Calculated properties

Crystal	Space group	Case	Theory	Remark	Result
hexagonal Hf-Ir-Sn compound HfIrSn	P6̄2m	r2SCAN lattice parameters and atomic positions	PBEsol	-	resistivity–mean free path product for transport along a, constant-λ approximation 290 ×10⁻¹⁶ Ω m²; ρ₀λ product along c (constant mean free path approximation) 13.5 ×10⁻¹⁶ Ω m²; constant-mean-free-path ρλ (harmonic mean over the three principal axes) 36.9 ×10⁻¹⁶ Ω m²
CaCu5-type Cu₅Sr	P6/mmm	-	HSE06	not checked against measurements	resistivity–mean free path product for transport along a, constant-λ approximation 14.6 ×10⁻¹⁶ Ω m²; ρ₀λ product along c (constant mean free path approximation) 7.08 ×10⁻¹⁶ Ω m²; directionally averaged resistivity–mean free path product, constant-λ approximation 10.8 ×10⁻¹⁶ Ω m²
RhSn	P213	r2SCAN structure	HSE06	-	ρλ at constant λ 51.5 ×10⁻¹⁶ Ω m²
orthorhombic Lu-Ru compound Lu₃Ru	Pnma	r²SCAN geometry, c < a < b setting	r2SCAN	-	resistivity–mean free path product for transport along a, constant-λ approximation 51.7 ×10⁻¹⁶ Ω m²; ρ₀λ product along b (constant mean free path approximation) 27.7 ×10⁻¹⁶ Ω m²; ρ₀λ product along c (constant mean free path approximation) 41.5 ×10⁻¹⁶ Ω m²; constant-mean-free-path ρλ (harmonic mean over the three principal axes) 37.7 ×10⁻¹⁶ Ω m²
NbPd2	Immm	-	TASK	not checked against measurements	resistivity–mean free path product for transport along a, constant-λ approximation 6.23 ×10⁻¹⁶ Ω m²; ρ₀λ product along b (constant mean free path approximation) 8.21 ×10⁻¹⁶ Ω m²; ρ₀λ product along c (constant mean free path approximation) 15.0 ×10⁻¹⁶ Ω m²; directionally averaged resistivity–mean free path product, constant-λ approximation 8.59 ×10⁻¹⁶ Ω m²
tetragonal platinum cadmium arsenide (Pt₅CdAs)	P4/mmm	r2SCAN lattice parameters and atomic positions	PBEsol	-	resistivity–mean free path product for transport along a, constant-λ approximation 15.3 ×10⁻¹⁶ Ω m²; ρ₀λ product along c (constant mean free path approximation) 14.3 ×10⁻¹⁶ Ω m²; constant-mean-free-path ρλ (harmonic mean over the three principal axes) 15.0 ×10⁻¹⁶ Ω m²
orthorhombic La-Ni-Zn compound La₃Ni₃Zn	Cmcm	structure optimized with r2SCAN, axes chosen so that c > b > a	LAK	-	resistivity–mean free path product for transport along a, constant-λ approximation 14.9 ×10⁻¹⁶ Ω m²; ρ₀λ product along b (constant mean free path approximation) 28.4 ×10⁻¹⁶ Ω m²; ρ₀λ product along c (constant mean free path approximation) 23.8 ×10⁻¹⁶ Ω m²; constant-mean-free-path ρλ (harmonic mean over the three principal axes) 20.8 ×10⁻¹⁶ Ω m²
L12 ScIr3	Pm-3m	-	r2SCAN	not checked against measurements	ρλ at constant λ 6.28 ×10⁻¹⁶ Ω m²